Computed values

PtV6Si in No. 200, ε_biax = -0.75% in the (001) plane / PBE / minimum optical phonon frequency ω_min at the Γ point (imaginary modes negative) 85.22 cm⁻¹
CuI in No. 129, +2% strain along the [110] axis, no transverse cell relaxation / r2SCAN+rVV10 / minimum optical phonon frequency ω_min at the Γ point (imaginary modes negative) -58.30 cm⁻¹
Ni6BPb2 in No. 189 / MACE-MPA-0 (machine-learned potential) / minimum optical phonon frequency ω_min at the Γ point (imaginary modes negative) 51.86 cm⁻¹
chalcopyrite ZnGeP2 in No. 122, +1.5% strain along the [001] axis, no transverse cell relaxation / PBEsol / minimum optical phonon frequency ω_min at the Γ point (imaginary modes negative) 93.60 cm⁻¹ / direction-averaged optical dielectric constant 12.39 / polarization-averaged long-wavelength refractive index 3.520; vs experiment: unstrained ZnGeP2 (I-42d): refractive index 3.14 (at 2300 nm); unstrained ZnGeP2 (chalcopyrite, I-42d): electronic permittivity 10.07
Ga2Mn2Ca in No. 139 / MACE-MPA-0 (machine-learned potential) / minimum optical phonon frequency ω_min at the Γ point (imaginary modes negative) 111.6 cm⁻¹
WMoO6 in P4mm / PBE (remark: doubtful) / minimum optical phonon frequency ω_min at the Γ point (imaginary modes negative) -364.5 cm⁻¹
AgAsCl4 in No. 2 / vdW-DF-C09 / minimum optical phonon frequency ω_min at the Γ point (imaginary modes negative) -46.61 cm⁻¹
SnNiTi in No. 216, at the lattice parameters of HfNiSn / PBEsol / minimum optical phonon frequency ω_min at the Γ point (imaginary modes negative) 194.6 cm⁻¹
NbTa2C3 in No. 164 / PET-OMat-S (machine-learned potential) / minimum optical phonon frequency ω_min at the Γ point (imaginary modes negative) 86.09 cm⁻¹
NbSiC2 in P63mc / PET-OMat-S (machine-learned potential) / minimum optical phonon frequency ω_min at the Γ point (imaginary modes negative) 66.81 cm⁻¹
InCa2SbO6 in No. 123 / MACE-MPA-0+D3(BJ) (machine-learned potential) / minimum optical phonon frequency ω_min at the Γ point (imaginary modes negative) -132.1 cm⁻¹
ZnGeN2 in No. 156 / PBE / minimum optical phonon frequency ω_min at the Γ point (imaginary modes negative) 117.5 cm⁻¹